Computed values

Q: What does GGA-PBEsol give for tetragonal Sn8AuAgIr2 (I4/mmm) (shear strain of +4.5% between the [001] and [100] directions)?
A: The N(E) within ~0.4 eV of EF is 0.431 states/eV per atom, the E_strain is 3.316 meV/atom and the shear stress τ is 1.019 GPa.

Task: estimate the HSE06+D3(BJ) result for rhombohedral WNb3S8 (R3m).
Answer: N(E) within ~0.4 eV of EF 0.378 states/eV per atom

Task: estimate the r²SCAN result for CoNi3Ga4Ge4 (I-42m) (-3.6% uniaxial strain along [110]).
Answer: N(E) within ~0.4 eV of EF 0.448 states/eV per atom, E_strain 10.21 meV/atom and stress along the uniaxial loading direction (positive for tension) -6.031 GPa

Q: What does AM05 give for monoclinic Ga5Sc4Si3 (Cm)?
A: The N(E) within ~0.4 eV of EF is 0.559 states/eV per atom.

Q: What does r²SCAN give for triclinic SnTiNb2S8 (P-1) (under uniaxial strain of +3% in the [001] direction)?
A: The N(E) within ~0.4 eV of EF is 0.414 states/eV per atom.

Q: What does GGA-PBEsol give for cubic Bi3Ga4Sb (P-43m)?
A: The N(E) within ~0.4 eV of EF is 0.097 states/eV per atom, the ω_max(Γ) of the simulation cell is 193.9 cm⁻¹ and the alloy formation enthalpy from the F-43m parent compounds GaSb and GaBi is 5.343 meV/atom.

Task: estimate the r2SCAN+SOC result for tetragonal Al4Ir5RuMo2 (I4/mmm) (under uniaxial strain of +1.6% in the [100] direction).
Answer: N(E) within ~0.4 eV of EF 0.290 states/eV per atom

Task: estimate the HSE result for orthorhombic SnCSi6 (Pmm2).
Answer: N(E) within ~0.4 eV of EF 0.073 states/eV per atom, G_Hill 65.76 GPa, Hill-averaged Young's modulus 161.0 GPa, ω_max(Γ) of the simulation cell 670.6 cm⁻¹, alloy formation enthalpy from the Pmmn parent compounds SnSi3 and CSi3 151.8 meV/atom and VRH Poisson's ratio 0.224